Calculated properties

Crystal & Case & Method & Remark & Result \\
\hline
amorphous In-Zn oxide (In:Zn = 1:5) & Zn atom (bonded to 4 O; 3.54 Å from the defect) at an O vacancy (charge 0; the missing O was bonded to 1 In and 3 Zn; nearest metals Zn at 1.7 Å, Zn at 1.9 Å, Zn at 2.0 Å, In at 2.6 Å and Zn at 3.1 Å) & HSE06 on r2SCAN geometries & such values missed their lab check; a learned potential made the glass; it may ionize in a larger cell & ⁶⁷Zn C_Q 23.9 MHz \\
amorphous In-Ga-Zn-O (In:Ga:Zn = 1:3:6) & Zn atom (neighbours O at 1.93, 2.00 and 2.05 Å; H at 1.66 Å; nearest metal Zn at 2.92 Å; 1.66 Å from the defect) at an O vacancy holding two H (charge 0; as two H on metals; the missing O was bonded to 4 Zn; nearest metals Zn at 1.8 Å, Zn at 2.1 Å, Zn at 2.4 Å, Zn at 2.8 Å and Ga at 3.4 Å) & HSE06 on r2SCAN geometries & such values missed their lab check; a learned potential made the glass & ⁶⁷Zn C_Q -14.2 MHz; quadrupolar asymmetry 0.43 \\
a-InZnO (In:Zn = 2:1) & Zn atom (bonded to 5 O at 1.98 to 2.12 Å), pristine, quenched model 5 & LAK on r2SCAN geometries & such values missed their lab check; a learned potential made the glass & ⁶⁷Zn C_Q 8.3 MHz \\
amorphous Ga-Zn oxide (Ga:Zn = 1:5) & Zn atom (bonded to 4 O; 3.85 Å from the defect) at an O vacancy (charge +2; the missing O was bonded to 1 Ga and 2 Zn; nearest metals Ga at 2.4 Å, Zn at 2.7 Å, Zn at 2.7 Å, Zn at 2.7 Å and Zn at 2.8 Å) & DFT (r2SCAN) & such values missed their lab check; a learned potential made the glass & ⁶⁷Zn C_Q -16.6 MHz; quadrupolar asymmetry 0.72 \\
a-InZnO (In:Zn = 1:3) & Zn atom (bonded to 4 O; 3.22 Å from the defect) at an O vacancy with one H 2.2 Å away (charge -1; as H on metal; the missing O was bonded to 1 In and 3 Zn; the metals nearest to the vacant site are Zn at 1.6 Å, In at 1.9 Å, Zn at 2.1 Å, Zn at 2.2 Å and Zn at 3.2 Å) & DFT (r2SCAN) & such values missed their lab check; a learned potential made the glass; the structure isn't a minimum in HSE06; it may ionize in a larger cell; metals trap two of the electrons, and in HSE06 such forms are almost never as stable as charge +1 & ⁶⁷Zn C_Q 23.5 MHz; quadrupolar asymmetry 0.65 \\
a-GaZnO (Ga:Zn = 1:2) & Zn atom (bonded to 4 O; 2.47 Å from the defect) at interstitial H (charge -1; as H on metal; nearest metals Zn at 1.6 Å, Zn at 1.7 Å, Zn at 2.3 Å, Zn at 2.5 Å and Ga at 2.9 Å) & LAK on r2SCAN geometries & such values missed their lab check; a learned potential made the glass; usually not the lowest form at this charge & ⁶⁷Zn C_Q -14.9 MHz \\
amorphous InGaZnO$_{4}$ quenched at 270 K/ps & Zn atom (bonded to 4 O; 3.30 Å from the defect) at an O vacancy with one H 2.3 Å away (charge -1; as H on metal; the missing O was bonded to 2 In and 2 Zn; the metals nearest to the vacant site are Zn at 1.6 Å, In at 1.8 Å, Zn at 1.9 Å, In at 2.3 Å and Ga at 3.4 Å) & DFT (r2SCAN) & such values missed their lab check; a learned potential made the glass; it may ionize in a larger cell; metals trap two of the electrons, and in HSE06 such forms are almost never as stable as charge +1 & ⁶⁷Zn C_Q 23.7 MHz; quadrupolar asymmetry 0.20 \\
a-GaZnO (Ga:Zn = 1:1) & Zn atom (with a share of the trapped electrons; neighbours O at 1.93, 2.08 and 2.11 Å; nearest metal Ga at 2.39 Å; 1.62 Å from the defect) at an O vacancy with one H 2.4 Å away (charge -1; as H on metal; the missing O was bonded to 1 Ga and 2 Zn; the metals nearest to the vacant site are Ga at 1.4 Å, Zn at 1.6 Å, Zn at 1.7 Å, Ga at 3.3 Å and Ga at 3.4 Å) & LAK on r2SCAN geometries & such values missed their lab check; a learned potential made the glass; metals trap two of the electrons & ⁶⁷Zn C_Q -28.1 MHz; quadrupolar asymmetry 0.32 \\
a-InZnO (In:Zn = 1:2) & Zn atom (bonded to 4 O; 2.43 Å from the defect) at interstitial H (charge -1; as a hydroxyl; nearest metals Zn at 2.3 Å, Zn at 2.4 Å, In at 2.8 Å, Zn at 3.0 Å and In at 3.0 Å) & LAK on r2SCAN geometries & such values missed their lab check; a learned potential made the glass; it may ionize in a larger cell; metals trap two of the electrons, and in HSE06 such forms are almost never as stable as charge +1 & ⁶⁷Zn C_Q 19.3 MHz \\
amorphous In-Ga-Zn-O (In:Ga:Zn = 1:1:4) & Zn atom (bonded to 5 O; to 6 O without the defect; 2.62 Å from the defect) at an O vacancy with one H 4.2 Å away (charge -1; as H on metal; the missing O was bonded to 1 In and 3 Zn; the metals nearest to the vacant site are Ga at 1.5 Å, In at 1.8 Å, Zn at 2.5 Å, Zn at 2.6 Å and Zn at 3.3 Å) & HSE06 on r2SCAN geometries & such values missed their lab check; a learned potential made the glass; metals trap two of the electrons, and in HSE06 such forms are almost never as stable as charge +1 & ⁶⁷Zn C_Q 20.0 MHz \\
amorphous In-Ga-Zn-O (In:Ga:Zn = 1:1:2) & Zn atom (bonded to 4 O; 3.91 Å from the defect) at an O vacancy holding two H (charge +2; as one H on metal and a hydroxyl; the missing O was bonded to 2 In and 2 Zn; nearest metals Zn at 1.9 Å, In at 2.2 Å, In at 2.5 Å, Zn at 2.6 Å and Ga at 3.3 Å) & LAK on r2SCAN geometries & such values missed their lab check; a learned potential made the glass & ⁶⁷Zn C_Q 14.6 MHz \\
amorphous In-Ga-Zn-O (In:Ga:Zn = 5:1:6) & Zn atom (bonded to 4 O; 3.70 Å from the defect) at an O vacancy with one H 2.7 Å away (charge -1; as H on metal; the missing O was bonded to 1 In and 3 Zn; the metals nearest to the vacant site are Zn at 1.6 Å, Zn at 1.8 Å, In at 2.0 Å, Zn at 2.2 Å and Zn at 3.1 Å) & HSE06 on r2SCAN geometries & such values missed their lab check; a learned potential made the glass; it may ionize in a larger cell; metals trap two of the electrons, and in HSE06 such forms are almost never as stable as charge +1; the sign means little, as η is near 1 & ⁶⁷Zn C_Q -18.9 MHz \\